DFT results

| compound | space group | functional | computed bandgap [eV] |
|---|---|---|---|
| thallium gallium fluoride Tl3GaF6 | P-31c | PBE | 4.1 |
| I-WCu2Se4 | - | HSEsol | 2.0 |
| CsVF3 | P63/mmc | r2SCAN+U | 3.5 |
| IrTeI | P21/c | HSE06 | 1.0 |
| sodium scandium indium sulfide NaSc2InS4 | R-3m | r2SCAN+rVV10 | 1.2 |
| francium sodium lanthanum chloride Fr2NaLaCl6 | Fm-3m | DD-r2SCANH with spin-orbit coupling | 8.3 |
| NaClO4He4 | F-43m | PBE0 | 9.0 |
| LaMn2Ni3 | P6/mmm | r²SCAN | 0.0 |